Simulation summary

Formula  Symmetry  Case  Method  Result
Pb3Sn2Si3  Pm, monoclinic  -2.4% biaxial strain in the (001) plane  DFT (PBE)  longest Si bond length in the first coordination shell 2.767 Å; lattice strain Δd/d0 of the (001) planes 2.438 %
MgSiO3 (magnesium metasilicate)  C2/m, monoclinic  +3% biaxial strain in the (100) plane  DFT-LDA  longest Si bond length in the first coordination shell 1.717 Å; lattice strain Δd/d0 of the (100) planes -2.812 %